First-principles data

| Crystal | Symmetry | Functional | Result |
|---|---|---|---|
| AgSb2S4 | C2/c | r2SCAN | volume 24.4 Å³/atom |
| BVO | Cmcm | r2SCAN | bulk modulus divided by modulus of rigidity 2.15; longitudinal acoustic velocity 4.20 km/s; speed of sound (transverse waves) 2.25 km/s; average sound velocity 2.51 km/s; Debye temperature 297 K; minimum lattice thermal conductivity 0.76 W m⁻¹ K⁻¹ |
| Y6Ir2Te3Se | C2/m | r2SCAN+rVV10 | rigidity modulus 37.3 GPa; Young modulus 95.3 GPa; negative ratio of transverse to axial strain 0.28; crystal density 7.16 g cm⁻³; K 71.4 GPa; universal anisotropy index A^U 0.71 |
| Y4CuSe3 | Cmmm | HSE06 | calculated VBM–CBM gap 0.00 eV |